wurtzite aluminium nitride, silicon–calcium defect pair (Si(Al)–Ca(Al)), most stable geometry for each charge state by HSE06 (remark: not checked against measurements) => transition level above the valence band top at a hydrostatic volume change of -1.5% (+1/0) 0.677 eV, transition level above the valence band top at a hydrostatic volume change of +1.5% (+1/0) 0.669 eV, transition level above the valence band top at -2% biaxial strain in the (001) plane (+1/0) 0.881 eV, transition level above the valence band top at +2% biaxial strain in the (001) plane (+1/0) 0.461 eV, transition level above the valence band top at -1% strain under uniaxial stress along [100] in the most favourable orientation (+1/0) 0.716 eV, transition level above the valence band top at +1% strain under uniaxial stress along [100] in the most favourable orientation (+1/0) 0.635 eV
zinc-blende ZnSe (space group F-43m), vacancy of Zn next to a vacancy of Zn, in its lowest form at each charge by HSE06 (remark: the pair may not be bound; not checked against measurements) => transition level above the valence band top at a hydrostatic volume change of -1.5% (-2/-3) 1.576 eV, transition level above the valence band top at a hydrostatic volume change of +1.5% (-2/-3) 1.641 eV, transition level above the valence band top at -2% biaxial strain in the (001) plane in the most favourable orientation (-2/-3) 1.608 eV, transition level above the valence band top at +2% biaxial strain in the (001) plane in the most favourable orientation (-2/-3) 1.593 eV, transition level above the valence band top at -1% strain under uniaxial stress along [110] in the most favourable orientation (-2/-3) 1.592 eV, transition level above the valence band top at +1% strain under uniaxial stress along [110] in the most favourable orientation (-2/-3) 1.603 eV
wurtzite gallium mononitride (space group #186), sulfur–lithium defect pair (S(N)–Li(Ga)), most stable geometry for each charge state by HSE06 (remark: not checked against measurements) => transition level above the valence band top at a hydrostatic volume change of -1.5% (+1/0) 0.357 eV, transition level above the valence band top at a hydrostatic volume change of +1.5% (+1/0) 0.385 eV, transition level above the valence band top at -2% biaxial strain in the (001) plane (+1/0) 0.243 eV, transition level above the valence band top at +2% biaxial strain in the (001) plane (+1/0) 0.363 eV, transition level above the valence band top at -1% strain under uniaxial stress along [100] in the most favourable orientation (+1/0) 0.313 eV, transition level above the valence band top at +1% strain under uniaxial stress along [100] in the most favourable orientation (+1/0) 0.351 eV
diamond (carbon), tin–boron defect pair (Sn(C)–B(C)), most stable geometry for each charge state by HSE06 (remark: the pair may not be bound) => transition level above the valence band top at a hydrostatic volume change of -1.5% (0/-1) 2.500 eV, transition level above the valence band top at a hydrostatic volume change of +1.5% (0/-1) 2.432 eV, transition level above the valence band top at -2% biaxial strain in the (001) plane in the most favourable orientation (0/-1) 2.424 eV, transition level above the valence band top at +2% biaxial strain in the (001) plane in the most favourable orientation (0/-1) 2.154 eV, transition level above the valence band top at -1% strain under uniaxial stress along [110] in the most favourable orientation (0/-1) 2.480 eV, transition level above the valence band top at +1% strain under uniaxial stress along [110] in the most favourable orientation (0/-1) 2.425 eV
cubic Y2O3 (space group Ia-3), F on O's site next to Zr on Y's site, in its lowest form at each charge by HSE06 (remark: the supercell may bias an open shell's anisotropy; not checked against measurements) => transition level above the valence band top at a hydrostatic volume change of -1.5% (+1/0) 4.783 eV, transition level above the valence band top at a hydrostatic volume change of +1.5% (+1/0) 4.701 eV, transition level above the valence band top at -2% biaxial strain in the (001) plane in the most favourable orientation (+1/0) 4.758 eV, transition level above the valence band top at +2% biaxial strain in the (001) plane in the most favourable orientation (+1/0) 4.626 eV, transition level above the valence band top at -1% strain under uniaxial stress along [110] in the most favourable orientation (+1/0) 4.740 eV, transition level above the valence band top at +1% strain under uniaxial stress along [110] in the most favourable orientation (+1/0) 4.719 eV
diamond-cubic Ge (space group Fd-3m), P on Ge's site next to Sb on Ge's site, in its lowest form at each charge by HSE06 (remark: the pair may not be bound) => transition level above the valence band top at a hydrostatic volume change of -1.5% (+2/0) 0.381 eV, transition level above the valence band top at a hydrostatic volume change of +1.5% (+2/0) 0.395 eV, transition level above the valence band top at -2% biaxial strain in the (001) plane in the most favourable orientation (+2/0) 0.267 eV, transition level above the valence band top at +2% biaxial strain in the (001) plane in the most favourable orientation (+2/0) 0.214 eV, transition level above the valence band top at -1% strain under uniaxial stress along [110] in the most favourable orientation (+2/0) 0.302 eV, transition level above the valence band top at +1% strain under uniaxial stress along [110] in the most favourable orientation (+2/0) 0.332 eV
ordered Hf0.5Zr0.5O2 (space group #7), tungsten–lanthanum defect pair (W(Hf)–La(Hf)), ordered alloy, lowest-energy configuration for each charge state by HSE06 (remark: the supercell may bias an open shell's anisotropy; not checked against measurements) => transition level above the valence band top at a hydrostatic volume change of -1.5% (+1/0) 3.264 eV, transition level above the valence band top at -2% biaxial strain in the (001) plane (+1/0) 3.215 eV, transition level above the valence band top at -1% strain under uniaxial stress along [100] (+1/0) 3.213 eV, transition level above the valence band top at +1% strain under uniaxial stress along [100] (+1/0) 3.304 eV
4H-carborundum, magnesium–aluminum defect pair (Mg(Si)–Al(Si)), most stable geometry for each charge state by HSE06 (remark: the spin is unsure; not checked against measurements) => transition level above the valence band top at a hydrostatic volume change of -1.5% (0/-1) 0.739 eV, transition level above the valence band top at a hydrostatic volume change of +1.5% (0/-1) 0.731 eV, transition level above the valence band top at -2% biaxial strain in the (001) plane (0/-1) 0.741 eV, transition level above the valence band top at +2% biaxial strain in the (001) plane (0/-1) 0.580 eV, transition level above the valence band top at -1% strain under uniaxial stress along [100] in the most favourable orientation (0/-1) 0.667 eV, transition level above the valence band top at +1% strain under uniaxial stress along [100] in the most favourable orientation (0/-1) 0.658 eV